monoclinic Br1 S1 Sb2 Sc1 Se3 (space group Cm) was studied in r²SCAN, where its hole mass (harmonic mean over directions) equals 0.572 m_e, its highest zone-centre vibration of the computed cell equals 287.2 cm⁻¹ and its energy of mixing from ScSb2S4Br and ScSb2Se4Br in the C2/m structure equals -7.587 meV/atom. Within r2SCAN+D3(BJ), Mg6ZrO8 (space group Fm-3m) (remark: doubtful) is found to have a hole mass (harmonic mean over directions) of 2.024 m_e. Within r²SCAN, Zr2PtNiGe2 (space group P-4m2) is found to have a hole mass (harmonic mean over directions) of 0.454 m_e. trigonal Al3 Ga1 In2 N6 (space group P3m1) was studied in SOGGA, where its hole mass (harmonic mean over directions) equals 0.621 m_e. orthorhombic Mg4 S1 Te3 (space group Amm2) was studied in MS-PBEl, where its hole mass (harmonic mean over directions) equals 0.506 m_e. Within LAK, hexagonal C2 Si1 Ti1 (space group P6_3mc) is found to have a hole mass (harmonic mean over directions) of 0.735 m_e. Within r²SCAN, triclinic Br2 I4 In1 Na1 Sr2 (space group P1) is found to have a hole mass (harmonic mean over directions) of 3.972 m_e, a highest zone-centre vibration of the computed cell of 154.6 cm⁻¹ and an energy of mixing from NaSr2InBr6 and NaSr2InI6 in the R3 structure of 6.915 meV/atom. Cs2AgAuCd2Se4 (space group C2/m) was studied in PBEsol+D3, where its hole mass (harmonic mean over directions) equals 0.757 m_e. Within PBEsol+D3(BJ), K4Rb2Au4BrCl (space group I-4m2) is found to have a hole mass (harmonic mean over directions) of 0.266 m_e. Within AM05, Mg3CdO4 (space group P-6m2) is found to have a hole mass (harmonic mean over directions) of 1.605 m_e, a shear modulus (Hill average) of 43.38 GPa, a Young's modulus (Hill average) of 116.7 GPa, an elastic constant C11 of 163.0 GPa and an elastic constant C12 of 126.3 GPa. Within r²SCAN, trigonal Ba2 Ca1 Nb1 O9 Sr1 Ta1 (space group P3m1) (remark: doubtful) is found to have a hole mass (harmonic mean over directions) of 2.013 m_e. Within r²SCAN, tetragonal Hf1 O6 Ta1 Y1 (space group P4_2nm) is found to have a hole mass (harmonic mean over directions) of 2.370 m_e. Within HLE17, B3N2As (space group C222) is found to have a hole mass (harmonic mean over directions) of 0.420 m_e. monoclinic As1 Na1 S2 (space group C2/c) was studied in r²SCAN, where its hole mass (harmonic mean over directions) equals 1.054 m_e, its shear modulus (Hill average) equals 15.74 GPa, its Young's modulus (Hill average) equals 39.47 GPa, its Poisson's ratio (Hill average) equals 0.254 and its longitudinal speed of sound in a polycrystal equals 4.005 km/s. Within vdW-DF3-opt1, hexagonal As1 Be1 Cs1 (space group P6_3/mmc) is found to have a hole mass (harmonic mean over directions) of 0.333 m_e, a shear modulus (Hill average) of 29.94 GPa, a Young's modulus (Hill average) of 72.02 GPa, an energy relative to the C2/m structure of 82.88 meV/atom and a Poisson's ratio (Hill average) of 0.203. cubic perovskite CsHgF3 (space group Pm-3m) (-3.6% biaxial strain in the (111) plane) was studied in r²SCAN (remark: doubtful), where its hole mass (harmonic mean over directions) equals 0.857 m_e. Within GGA-PBEsol, tetragonal Al1 As1 B2 P2 (space group I-4m2) is found to have a hole mass (harmonic mean over directions) of 0.279 m_e, a shear modulus (Hill average) of 88.40 GPa, a Young's modulus (Hill average) of 214.2 GPa, an elastic constant C11 of 254.2 GPa and an elastic constant C12 of 31.65 GPa. Within HSE12, Pb2WO5 (space group C2/c) is found to have a hole mass (harmonic mean over directions) of 0.390 m_e, a shear modulus (Hill average) of 33.35 GPa, a Young's modulus (Hill average) of 87.32 GPa, a highest zone-centre vibration of the computed cell of 907.0 cm⁻¹, a Poisson's ratio (Hill average) of 0.309 and a longitudinal speed of sound in a polycrystal of 3.592 km/s. Within r²SCAN, cubic As1 Pd1 Y1 (space group F-43m) is found to have a hole mass (harmonic mean over directions) of 0.113 m_e. Within GGA-PBEsol, rhombohedral Co3 Ir1 Sb4 Se3 Te1 (space group R3) is found to have a hole mass (harmonic mean over directions) of 0.351 m_e, a shear modulus (Hill average) of 83.44 GPa, a Young's modulus (Hill average) of 204.9 GPa, an elastic constant C11 of 237.3 GPa, an elastic constant C12 of 68.74 GPa and an elastic constant C13 of 76.99 GPa. Ba2GeSiN4 (space group I-4) was studied in GGA-PBEsol, where its hole mass (harmonic mean over directions) equals 1.042 m_e, its shear modulus (Hill average) equals 50.55 GPa, its Young's modulus (Hill average) equals 133.6 GPa, its elastic constant C11 equals 245.0 GPa and its elastic constant C12 equals 75.73 GPa. Within GGA-PBEsol, hexagonal H1 Sc1 Se1 (space group P-6m2) is found to have a hole mass (harmonic mean over directions) of 0.089 m_e, a shear modulus (Hill average) of 82.37 GPa, a Young's modulus (Hill average) of 194.7 GPa, an elastic constant C11 of 206.7 GPa and an elastic constant C12 of 53.62 GPa. GaPSiSe (space group P3m1) was studied in rev-vdW-DF2, where its hole mass (harmonic mean over directions) equals 0.278 m_e, its shear modulus (Hill average) equals 22.00 GPa, its Young's modulus (Hill average) equals 54.53 GPa, its elastic constant C11 equals 127.8 GPa and its elastic constant C12 equals 28.11 GPa. Within HSE06+D3(BJ), monoclinic Hf1 O6 Ti1 (space group Pm) (remark: doubtful) is found to have a hole mass (harmonic mean over directions) of 5.025 m_e.